Simulation summary

| formula | symmetry | case | method | calculated minimum direct energy gap [eV] |
|---|---|---|---|---|
| CaAl2Si2 | P-3m1 | (11-20) surface, 8.3 Å film | LDA | 0.807 |